[SevenNet-l3i5 (machine-learned potential)] MnFeCo3Ni3 (P-4m2), -3% biaxial strain in the (001) plane, other dimensions held: strain energy per atom = 26.88 meV atom⁻¹, avg. in-plane stress (+ = tension) = -13.64 GPa